Simulation summary

PdSi (Pnma), free-standing 0.86 nm diameter [001] nanowire, 24 atoms per repeat, as Pd12Si12; PBEsol on rescaled r²SCAN geometries (remark: this method missed its lab check on elements' work functions; partly reconstructed from the ideal cut); work function: 4.79 eV
(111) surface of CoSi2, terminated by a Si-Co-Si trilayer and initially bare, after adsorbing 3.6 Br per square nanometre, 1.10 nm² surface cell; r²SCAN+rVV10; work function: 4.84 eV; change in work function from the unmodified surface: -0.49 eV
OsSi (Pm-3m), free-standing 1.78 nm thick (111) film, 21 atomic layers, both faces Si-terminated; PBEsol on rescaled r²SCAN geometries (remark: this method missed its lab check on elements' work functions); work function: 5.05 eV
Nb3Al intermetallic (Pm-3n, No. 223), free-standing (110) slab, 0.64 nm thick,, 7 atomic layers, Nb termination top and bottom, bulk-truncated d12(Nb–Al) = 0.92 Å; RPBE on rescaled r²SCAN geometries (remark: this method missed its lab check on elements' work functions); work function: 3.38 eV
tungsten nitride W2N (I4_1/amd, No. 141), free-standing (100) slab, 0.21 nm thick,, 1 monolayer; PBEsol on rescaled r²SCAN geometries (remark: this method missed its lab check on elements' work functions); work function: 4.79 eV
initially bare Al(100), after adsorbing 6.3 I per nm², 1.27 nm² cell; rev-vdW-DF2//r²SCAN+rVV10 (remark: a rebuilt layer, which a real surface needn't reach; r2SCAN+rVV10 missed its lab check on level shifts); work function: 5.24 eV; change in work function from the unmodified surface: 0.80 eV
ScAl intermetallic (Pm-3m, No. 221), free-standing (111) slab, 0.49 nm thick,, atomic layers: 5, termination: Al on both faces; r2SCAN meta-GGA (remark: this method missed its lab check on elements' work functions; partly reconstructed from the ideal cut; magnetic here, unlike the bulk, perhaps spuriously); work function: 3.26 eV
iridium silicide IrSi (Pnma, No. 62), freestanding NW (wire axis ∥ [010], D = 1.05 nm), 20 atoms/cell, cell formula Ir10Si10; r2SCAN meta-GGA (remark: this method missed its lab check on elements' work functions; magnetic here, unlike the bulk, perhaps spuriously); work function: 4.70 eV
single V atom on unsupported 1H-phase TaS2 monolayer with one substitutional O at an upper-face S site, deposited from above, final relaxed position, 48 atoms in the periodic sheet; rev-vdW-DF2; work function (on the atom's side): 5.54 eV
Ni (Fm-3m), free-standing 0.2 nm thick (111) film, 1 atomic layer; r²SCAN on rescaled PBEsol geometries (remark: this method missed its lab check on elements' work functions); work function: 5.26 eV
Al3Ti (I4/mmm), free-standing 1.37 nm thick (112) film, D022 structure, 6 atomic layers; PBEsol on rescaled r²SCAN geometries (remark: this method missed its lab check on elements' work functions); work function: 4.15 eV
Br-adsorbed Ir(100) (θ = 10.2 Br/nm², initially adsorbate-free surface), 1.18 nm² surface cell; r²SCAN+rVV10 (remark: this method missed its lab check on level shifts); work function: 5.37 eV; change in work function from the unmodified surface: -0.37 eV
H-adsorbed Au(100) (θ = 8.9 H/nm², initially adsorbate-free surface), 1.34 nm² surface cell; rev-vdW-DF2//r²SCAN+rVV10 (remark: r2SCAN+rVV10 missed its lab check on level shifts); work function: 5.28 eV; change in work function from the unmodified surface: -0.02 eV
Al3Zr intermetallic (I4/mmm, No. 139), free-standing (101) slab, 0.44 nm thick,, D0₂₃ structure, symmetric Al-terminated slab of 9 layers, cut 0.49 Å above the next Al atomic plane; RPBE on rescaled r²SCAN geometries (remark: this method missed its lab check on elements' work functions; the relaxation wasn't fully converged); work function: 4.21 eV
Ti (P63/mmc), free-standing 0.7 nm thick (0001) film, 3 atomic layers; r2SCAN meta-GGA (remark: this method missed its lab check on elements' work functions; magnetic here, unlike the bulk, perhaps spuriously); work function: 4.14 eV
Re (P6_3/mmc, No. 194), free-standing (10-10) slab, 0.72 nm thick,, slab of 6 atomic layers cleaved to leave Re 0.80 Å above the underlying plane on each face; RPBE on rescaled r²SCAN geometries (remark: this method missed its lab check on elements' work functions); work function: 4.53 eV